Simulation summary

| formula | space group | case | method | remark | formation energy from the elements [eV/atom] | experimental value |
|---|---|---|---|---|---|---|
| trigonal Co2Ni2Cu4Al7 | P3m1 | - | DFT-PBE | - | -0.14 | - |
| C15 ZrZn2 | Fd-3m | - | DFT-PBEsol | - | -0.31 | formation enthalpy -148 kJ/mol, or -0.512 eV/atom (298 K) |
| orthorhombic Ba3HfZr2O9 | Cmmm | - | SevenNet-0 (machine-learned potential) | - | -3.32 | - |
| trigonal Ni4Bi3Sb | P-3m1 | ordered P-3m1 structure with 50% unlike-atom pairs | DFT-PBE | doubtful: it includes the strain energy of another functional's geometry | -0.07 | - |
| PdRuSi | P-62m | - | PET-OMat-S (machine-learned potential) | - | -0.42 | - |
| trigonal NbMoSe2S2 | P3m1 | ordered P3m1 structure with 20% unlike-atom pairs | PBE+D3(BJ) | - | -0.92 | - |
| monoclinic TiPtTe4 | P2/m | - | DFT (LDA) | doubtful: it includes the strain energy of another functional's geometry | -0.46 | - |
| BaSrRu2O6 | P4/mmm | - | MACE-MPA-0 (machine-learned potential) | - | -1.88 | - |
| Bi2O3 | P42/mcm | - | revTPSS | doubtful: it includes the strain energy of another functional's geometry | -1.13 | Bi2O3 (P21/c): formation enthalpy -573.9 kJ/mol, or -1.19 eV/atom |
| rhombohedral K6InAuS4 | R-3 | - | PET-OMat-S (machine-learned potential) | - | -0.85 | - |
| tetragonal Mn3Fe3Ga2C2 | P-4m2 | - | DFT-PBE | - | -0.12 | - |
| orthorhombic MnVC2 | Amm2 | - | DFT-PBEsol | - | 0.18 | - |
| tetragonal CuAl3 | P4/mmm | - | DFT (LDA) | - | -0.11 | - |
| MnSi | P63/mmc | started as NiAs type | DFT-PBEsol | - | -0.40 | MnSi (P213): formation enthalpy -14.48 kcal/mol (298 K) |
| orthorhombic ordered Na0.5Li0.5InSe2 | C222_1 | - | DFT-r2SCAN | - | -0.99 | - |
| hexagonal NaCdP | P6_3mc | - | DFT-PBEsol | - | -0.24 | - |
| cubic Mg2CdPb | F-43m | - | DFT-r2SCAN | - | 0.05 | - |
| tetragonal Ta2MnFe | P4/mmm | - | LAK | doubtful: it includes the strain energy of another functional's geometry | 0.11 | - |
| cubic Cr4GaSe8 | F-43m | - | SevenNet-l3i5 (machine-learned potential) | - | -0.58 | - |
| trigonal HfWN2 | P3m1 | - | DFT-r2SCAN | doubtful: it includes the strain energy of another functional's geometry | -0.76 | - |
| monoclinic Pd3Ag3Sn2 | Pm | - | DFT-r2SCAN | doubtful: it includes the strain energy of another functional's geometry | -0.04 | - |
| Rb4PtPdC4 | P-3m1 | - | WC | doubtful: it includes the strain energy of another functional's geometry | 0.00 | - |
| tetragonal Cs2LiInI6 | P4/mmm | - | WC | - | -1.46 | - |
| orthorhombic ordered W0.5Mo0.5Se2 | Pmma | - | DFT (LDA) | doubtful: it includes the strain energy of another functional's geometry | -0.66 | - |
| orthorhombic Fe2CoCu | Cmmm | - | DFT-PBEsol | - | 0.09 | - |
| monoclinic ordered Sn0.75Si0.25O2 | C2 | - | DFT-r2SCAN | doubtful: it includes the strain energy of another functional's geometry | -1.96 | - |
| AgAlNF | P3m1 | - | PBE+D3(BJ) | - | -0.19 | - |
| CdHgBr4 | - | sheet | PBE+D3(BJ) | doubtful: it includes the strain energy of another functional's geometry | -0.79 | - |
| rhombohedral Hf5Si4N | R-3m | - | DFT-r2SCAN | - | -0.72 | - |
| TaNbO5 | I4mm | - | DFT-PBEsol | - | -2.64 | - |
| hexagonal NbP | P-6m2 | - | DFT-PBE | - | -1.03 | - |
| monoclinic Ta2O5 | C2/m | initial space group C2/m | DFT (LDA) | - | -3.14 | Ta2O5 (phase not stated): formation enthalpy -489 kcal/mol (298 K) |